Simulation summary

We ran DFT (PBEsol) on orthorhombic NiCoSi2(010) surface [Pmc21] (5.7 Å film) and found that its surface energy is 3.34 J/m2.